DFT results

Formula	System	Theory	Remark	Defect level (+2/0) above EV of a-InGaZnO4 [eV]
O vacancy near the amorphous SiO2/amorphous InGaZnO4 interface (model 2)	in the amorphous InGaZnO4, 6.6 Å away from interface 1	TASK	one site in one model; one charge is only metastable; the glass itself may hold the carrier; the defect moves or rebonds away from this site; a lower structure may be missing; the same calculation in HSE06 missed its lab check	3.10